According to a collision-limit estimate on PBE0-D3(BJ), the gas-phase reaction Rh(MeCp)(C4H6) → Rh(C4H6) + MeCp (C4H6: butadiene) (remark: not checked against measurements) has an upper-limit estimate of log10(k_∞ / s⁻¹) at T = 200 °C of -25.0, an upper-limit estimate of log10(k_∞ / s⁻¹) at T = 300 °C of -16.9 and an upper-limit estimate of log10(k_∞ / s⁻¹) at T = 400 °C of -11.3.

According to HSE06-D3(BJ)//r²SCAN+rVV10, the reaction N-H* + MoO2Cl2 → N-MoO2Cl* + HCl at a full inhibitor layer of trichloro(propyl)silane (bound by Si(nPr)Cl3 + H* → SiC3H7Cl2* + HCl; 2.6 per nm²), less one molecule per cell, on amorphous Si3N4 with 4.3 NH2 and 4.3 NH per nm² (1.16 nm² cell) (remark: not checked against measurements; its edge-sharing tetrahedra may be unusually reactive; one patch of a glass that a learned potential made; the slab has a lower form) has a reaction energy between isolated reactants and isolated products of -0.06 eV.

At the r²SCAN+rVV10 level, polar o-Hf0.5Zr0.5O2 with 6.25% of the cations replaced by Si (stress-free, one quasi-random Hf15Zr15Si2O64 cell) shows a cell volume normalised by the number of cation sites of 33.52 Å3 and a mean displacement of the anions along the polar axis from the cubic fluorite positions of 0.218 angstrom.

According to rev-vdW-DF2, one magnesium atom incorporated on the rhodium sublattice of RhAl at 2.3 Å below the Al/Rh-terminated (110) face has a height of Mg relative to the top atomic plane of the clean surface of -2.00 angstrom, an off-centre displacement of the magnesium atom of 0.26 angstrom, a minimum Mg–Al interatomic distance of 2.69 angstrom, a minimum Mg–Rh interatomic distance of 2.71 angstrom, a net charge on magnesium (Bader partitioning) of 1.49 e and a maximal displacement magnitude among host atoms of 0.34 angstrom.